{"formula": "ZnCoEr", "sg": "Imma", "xc": "PET-OMat-S (machine-learned potential)", "bulk modulus [GPa]": 101}
{"formula": "YCaSe2", "sg": "P4/mmm", "xc": "MACE-MPA-0 (machine-learned potential)", "bulk modulus [GPa]": 62}
{"formula": "CaLaPd", "sg": "Cmcm", "xc": "GGA-PBEsol", "bulk modulus [GPa]": 36}
{"formula": "FePtNi10", "sg": "C2/m", "xc": "EAM (force field)", "bulk modulus [GPa]": 187}
{"formula": "IrBaAsO6", "sg": "P312", "xc": "MACE-MPA-0+D3(BJ) (machine-learned potential)", "bulk modulus [GPa]": 96}
{"formula": "VTaC2", "sg": "Pmmn", "xc": "PET-OMAD-S (machine-learned potential)", "bulk modulus [GPa]": 289}
{"formula": "Ge3C", "sg": "P-6m2", "xc": "PET-MAD-S 1.6 (machine-learned potential)", "bulk modulus [GPa]": 85}
{"formula": "HfZr3C", "sg": "Pm-3m", "xc": "GGA-PBEsol", "bulk modulus [GPa]": 138}
{"formula": "Ag3Co2", "sg": "R-3m", "xc": "PET-OMat-S (machine-learned potential)", "bulk modulus [GPa]": 114}
{"formula": "EuLaPd2Sb2", "sg": "P-3m1", "xc": "PET-OMat-S (machine-learned potential)", "bulk modulus [GPa]": 64}
{"formula": "Ta2CO", "sg": "P4/mmm", "xc": "GGA-PBEsol", "bulk modulus [GPa]": 303}
{"formula": "CaLiBi", "sg": "I4/mmm", "xc": "PET-OMAD-S (machine-learned potential)", "bulk modulus [GPa]": 31}